[LAK on r2SCAN geometries] gallium zinc oxide (amorphous, 2 Ga per 1 Zn), O atom (bonded to 2 Ga and 1 Zn; 2.43 Å from the defect) at an O vacancy (charge +2; the missing O was bonded to 3 Ga; nearest metals Ga at 2.0 Å, Ga at 2.2 Å, Ga at 2.4 Å, Zn at 3.1 Å and Ga at 3.1 Å) (remark: such values missed their lab check; a learned potential made the glass; the sign means little, as η is near 1): ¹⁷O C_Q = -5.46 MHz
[PBEsol on HSE06 geometries] C (carbon) in Fd-3m, complex formed by a monovacancy and nitrogen on a lattice site, charge -2, spin 1/2, about Cs symmetry, nucleus: C with 3 C at 1.48 to 1.51 Å, with the most spin, mean of 2 alike: ¹³C Fermi contact term a = 176 MHz, dipolar part of the ¹³C hyperfine interaction, (A∥ − A_iso)/2 = 35.5 MHz, local spin population from Voronoi analysis = 0.341 electrons
[r²SCAN] ZnO (P63mc) with Ge on 1.39% of the Zn sites (5.9×10²⁰ cm⁻³), periodic array of neutral dopants, at the undoped r2SCAN lattice, no spin-orbit coupling (remark: the same calculation in HSE06 missed its lab check): m*_opt ∥ c (undoped host, rigid bands, same n) = 0.457 mₑ, free-carrier optical mass for light polarized perpendicular to c (rigid-band host, equal electron concentration) = 0.477 mₑ
[RPBE//rev-vdW-DF2] CH2C(CH)O(a) → CH2C(C)O(a) + H(a) on the Pt(111) facet (remark: not checked against measurements): Δ_rE for separately adsorbed species = 0.03 eV
[LAK on r2SCAN geometries] amorphous In2O3, In atom (neighbours O at 2.09, 2.10, 2.16 and 2.18 Å; nearest metal In at 3.31 Å; 1.98 Å from the defect) with the most spin in its sphere at an O vacancy (charge +1; the missing O was bonded to 4 In; nearest metals In at 2.0 Å, In at 2.2 Å, In at 2.3 Å, In at 2.7 Å and In at 3.4 Å) (remark: a learned potential made the glass; it may ionize in a larger cell; this form is never the stable one in HSE06): s-channel spin population in the atom's projector augmented-wave sphere = 0.061 electrons, on-site p spin magnetisation within the PAW radius = 0.051 electrons, d contribution to the atomic spin moment inside the PAW sphere = 0.007 electrons
[TASK on r2SCAN geometries] GaAs (F-43m) at a substitutional Bi doping level of 3.4×10²⁰ cm⁻³ (As-site dopant fraction x = 1.56%), periodic array of neutral dopants, at the undoped r2SCAN lattice, no spin-orbit coupling (remark: not checked against measurements): VBM shift upon doping, with host-core alignment = 0.054 eV, unfolded weight at the valence band edge E_v = 94 %, Bi contribution to the valence band maximum = 4.9 %, CBM energy of the doped crystal relative to the pristine CBM, after alignment at the host cores = 0.003 eV, retained spectral weight at the conduction band minimum (CBM) = 98 %, Bi contribution to the conduction band minimum = 0.3 %
[HSE06 on r2SCAN geometries] amorphous InGaZnO4, In atom (bonded to 5 O; 3.91 Å from the defect) at interstitial H (charge -1; as a hydroxyl; nearest metals Zn at 2.2 Å, Ga at 2.2 Å, Ga at 2.6 Å, Zn at 2.8 Å and In at 3.1 Å) (remark: such values missed their lab check, which had only other elements; a learned potential made the glass; metals trap two of the electrons, and in HSE06 such forms are almost never as stable as charge +1; includes a lasting rearrangement of the glass): C_Q(¹¹⁵In) = -206 MHz
[RPBE//rev-vdW-DF2] CH2CCHC adsorbed on the Al/Ir-terminated IrAl(110) surface (remark: the same calculation in rev-vdW-DF2 missed its lab check): energy of formation from CH4(g) and H2(g) = 6.49 eV
[RPBE-D3//r2SCAN+rVV10] TiCp2Me2 adsorbed on hydroxylated α-Al2O3(0001), with 15.3 bridging OH per nm², coverage 0.73 per nm², intact (remark: not checked against measurements): binding energy to the surface (negative if bound) = -0.89 eV
[LDA] rutile TiO2/SiO2 (110) superlattice, 1 and 3 cation planes in turn, stress-free, space group Pmc21, the ideal rutile cell's axes a ≤ b (remark: not checked against measurements; undoped rutile TiO2 comes out much too soft): avg. Ti polar shift ∥ a = 0.000 angstrom, average Ti polar off-centering along b = 0.000 angstrom, average polar shift of Ti in the c direction = 0.062 angstrom, point-charge polarization with formal ionic charges = 5.5 μC cm⁻²
[r2SCAN-D4//ωB97X-D3(BJ)] the gas-phase dissociative electron attachment e⁻ + InMe(NH2)2 → InMe(NH2) + NH2⁻ (remark: not checked against measurements): thermochemical reaction threshold ΔE(0 K) = 2.36 eV
[scalar-relativistic LDA] single gas-phase pair of neutral Cd atoms, lowest electronic state found, head-on collision, by centre-of-mass energy (remark: not checked against measurements): closest-approach distance at 1 eV = 2.270 angstrom, closest-approach distance at 3 eV = 2.048 angstrom, closest-approach distance at 10 eV = 1.773 angstrom, closest-approach distance at 30 eV = 1.515 angstrom, closest-approach distance at 100 eV = 1.230 angstrom, closest-approach distance at 300 eV = 0.967 angstrom
[transition-state theory on ωB97M-V//r2SCAN+rVV10] OH-terminated amorphous SiO2 (4.1 OH nm⁻²), tetrakis(dimethylamido)zirconium adsorbed on a full inhibitor layer of acetic acid (bound by AcOH + OH* → C2H3O2* + H2O; 3.4 per nm²), 1.45 nm² cell (remark: not checked against measurements; one patch of a glass that a learned potential made; the slab has a lower form; with estimated vibrations): Arrhenius E_a for molecular desorption at 250 °C = 1.07 eV, 150 °C rate constant for desorption as the intact molecule, as log10(k/s⁻¹) = 9.5, 250 °C rate constant for desorption as the intact molecule, as log10(k/s⁻¹) = 11.9
[rev-vdW-DF2] the reaction Pt(CH3)(CO)2* → Pt(CH3)(CO)* + CO* on Si-terminated PtSi(011) (axes b < a < c) (remark: this method puts whole depositions too far uphill; a pose with a barely broken bond is lower): Δ_rE for separately adsorbed species = -0.14 eV
[r²SCAN] amorphous indium gallium zinc oxide with an atomic ratio of In:Ga:Zn = 5:1:6, O atom (bonded to 1 In, 1 Ga and 2 Zn; 3.57 Å from the defect) at an O vacancy (charge 0; the missing O was bonded to 2 In and 2 Zn; nearest metals Zn at 1.7 Å, In at 1.8 Å, In at 2.0 Å, Zn at 2.4 Å and Zn at 3.1 Å) (remark: not checked against measurements; a learned potential made the glass; with the core hole its sign may differ): initial-state O 1s binding energy relative to the average for oxygen in the defect-free film = 0.14 eV, initial-state O 1s core-level shift (CLS) from the same atom's binding energy in the pristine structure = 0.00 eV
[harmonic transition-state theory on rev-vdW-DF2] H-elimination step cyclo[C(CHCH)CHCHCHCH]* → cyclo[C(CHCH)CCHCHCH]* + H* on an Ir(211) slab (remark: this method missed its lab check on barriers): log10(k_f/s⁻¹) at 200 °C = 6.3, log10(k_f/s⁻¹) at 300 °C = 7.5, log10(k_f/s⁻¹) at 400 °C = 8.4, log10(k_rev/s⁻¹) at 300 °C, per site at unit coverages = 3.8
[r²SCAN] InP in F-43m, in hydrostatic tension (remark: on a coarse k-mesh that may miss the band edges): band gap at the r2SCAN maximum stress = 0.00 eV
[PBEsol] Mo (molybdenum), complex formed by a monovacancy and silicon on a lattice site, in the lowest form on its migration path (remark: a rival form or path lies close; this method missed its lab check): trace of the relaxation volume tensor = -9.0 Å^3
[r2SCAN+rVV10] tetragonal (P42/nmc) Hf0.5Zr0.5O2 doped with Y on 6.25% of the cation sites, with compensating vacancies on 1.56% and uncompensated vacancies on 3.12% of the O sites, stress-free, one quasi-random Hf15Zr15Y2O61 cell (remark: this method missed its lab check): ε_r^S (static, mean) = 39.7, lowest eigenvalue of the clamped static dielectric tensor = 21.3, middle eigenvalue of the static dielectric tensor at fixed strain = 47.3, ε_max^S (static, largest principal value) = 50.5
[DD-PBE0 + transition-state theory with r2SCAN prefactors] O-vacancy defect in an a-Ga-Zn-O film composition of Ga:Zn = 1:5 (atomic), 150-atom sample no. 5 (remark: a learned potential made the glass; not checked against measurements): log10(D [cm²/s]) (q = +2, T = 100 °C) = -21.6, log10(D [cm²/s]) (q = +2, T = 200 °C) = -17.2, log10(D [cm²/s]) (q = +2, T = 300 °C) = -14.5, log10(D [cm²/s]) (q = +2, T = 400 °C) = -12.6
[PBEsol on r2SCAN+rVV10 geometries] perovskite SrHfO3 with 1 Sc for Hf and 1 Nb for Hf in 8 formula units, lowest arrangement found, stress-free, space group P-1, pseudocubic axes a ≤ b ≤ c (remark: this method missed its lab check): high-frequency dielectric constant along a = 4.56, ε_∞ along b = 4.59, ε_∞ (E ∥ c) = 4.60
[PBE0-D3(BJ)//ωB97X-D3(BJ)] the gas-phase dissociative electron attachment e⁻ + CNMe → CH2NC⁻ + H, parent molecule: methyl isocyanide (remark: not checked against measurements): thermochemical reaction threshold ΔE(0 K) = 2.88 eV
[rev-vdW-DF2] an adlayer of dmbd on Ru(10-11), 0.93 nm² cell, dmbd: 2,3-dimethylbutadiene (remark: a forced packing, past saturation): work function of the adsorbate-covered surface at 4.3 per nm² = 3.13 eV, adsorbate Bader charge, averaged over the adlayer, at 4.3 adsorbates/nm² = -0.48 e
[a collision-limit estimate on PBE0-D3(BJ) with Lindemann falloff] gas-phase reaction Sc(Me-amd)3 → Sc(Me-amd)2 + Me-amd, Me-amd: N,N'-dimethylacetamidinate (remark: not checked against measurements): log k upper limit (base 10, k in s⁻¹) at 300 °C and 100 Pa N2 = -20.2